First-principles data

crystal & space group & case & method & remark & critical mode-I stress intensity factor from the Griffith criterion [MPa m^0.5] \\
\hline
TaSi2 & P6222 & cleavage on the (0001) plane, C40 structure & DFT-r2SCAN & this method missed its lab check; leaves out plastic flow and lattice trapping & 1.45 \\